Crystal  Space group  Method  Shortest distance between two atoms [Å]
thortveitite-type Cd<sub>2</sub>As<sub>2</sub>O<sub>7</sub>  -  DFT-PBEsol  1.704
monoclinic Ag<sub>3</sub>Zn  C2/m  DFT (LDA)  2.688
monoclinic CoAuC<sub>2</sub>Se<sub>2</sub>  Pc  DFT-PBE  1.952
MgZn2O3  C2/m  DFT (LDA)  2.085
monoclinic Zn<sub>2</sub>Al<sub>5</sub>  C2/m  DFT-PBE  2.793
monoclinic Hf<sub>2</sub>Zr<sub>2</sub>AuCu  C2/m  DFT-PBEsol  2.854
Mg2CdZnO4  Cm  DFT-PBE  1.975
monoclinic YNbO<sub>4</sub>  P2/c  DFT-r2SCAN  1.858
monoclinic Sc<sub>3</sub>Al<sub>2</sub>N<sub>5</sub>  C2/m  DFT-PBEsol  2.082
monoclinic W<sub>2</sub>Mo<sub>5</sub>  C2/m  DFT-PBE  2.740
monoclinic Ni<sub>2</sub>GeSi  P2<sub>1</sub>/m  DFT-PBEsol  2.263
Lu2Si2O7  C2/m  DFT-PBE  1.640
monoclinic Ni<sub>2</sub>PI  Cm  DFT-PBE  2.225
monoclinic In<sub>4</sub>P<sub>2</sub>AsSb  Cm  DFT-PBE  2.561
Sb4SeTe5  C2/m  DFT (LDA)  2.974
monoclinic Ca<sub>2</sub>VN<sub>3</sub>  C2/c  DFT-PBEsol  1.740